DFT results

Q: What does HSE06-D3(BJ)//r2SCAN+rVV10 give for the reaction O-H* + Ru(tmm)(CO)3 → O-Ru(CO)3(tmm·H)* (Ru(tmm)(CO)3 = tricarbonyl(trimethylenemethane)ruthenium) on amine-functionalized monoclinic HfO2(001) bearing 3.8 bridging NH2 and 3.8 bridging OH groups per square nanometer (1.06 nm² periodic slab model) (remark: r2SCAN+rVV10 missed its lab check on barriers; a lower path may exist; crowded by its periodic images; the slab has a lower form)?
A: The transition-state energy (relative to the separated reactants) is 1.87 eV.

Task: estimate the transition-state theory on optB88-vdW//r2SCAN+rVV10 result for the reaction [CH3O]* + Mo(cht)(CO)3 → [CH3O]Mo(cht)(CO)2* + CO (Mo(cht)(CO)3 = tricarbonyl(cycloheptatriene)molybdenum) at a full inhibitor layer of trimethoxy(propyl)silane (bound by Si(nPr)(OMe)3 → SiC5H13O2* + CH3O*; 1.7 per nm²), less one molecule per cell, on clean (100) surface of TiN (10 Pa gas pressure, 1.78 nm² cell) (remark: not checked against measurements; a spectator ligand has slipped on or left its metal; the separated products may be too high; with estimated vibrations).
Answer: Arrhenius activation energy of desorption of the gaseous product (250 °C) 1.07 eV and log10 of the rate constant of desorption of the gaseous product in s⁻¹ (250 °C) 6.6

Q: What does HSE06-D3(BJ)//r2SCAN+rVV10 give for bis(ethylcyclopentadienyl)ruthenium adsorbed on a full inhibitor layer of octylphosphonic acid (bound by OctPO3H2 + OH* → PC8H18O3* + H2O; 4.1 per nm²) on amorphous SiO2 with 4.1 OH per nm² (1.45 nm² cell) (remark: not checked against measurements; one patch of a glass that a learned potential made; the slab has a lower form)?
A: The molecular adsorption energy (negative if bound) is -0.65 eV.

Q: What does transition-state theory on rev-vdW-DF2//r2SCAN+rVV10 give for H2 adsorbed on a full inhibitor layer of (dimethylamino)trimethylsilane (bound by SiMe3(NMe2) → SiC5H14N* + ½ H2; 2.0 per nm²) on bare W(110) (1.48 nm² cell) (remark: r2SCAN+rVV10 missed its lab check on layers' densities and losses)?
A: The log10 of the rate constant of molecular desorption in s⁻¹ (150 °C) is 12.1, the log10 of the rate constant of molecular desorption in s⁻¹ (250 °C) is 12.0, the log10 of the rate constant of molecular desorption in s⁻¹ (350 °C) is 12.0 and the log10 of the rate constant of molecular desorption in s⁻¹ (450 °C) is 11.9.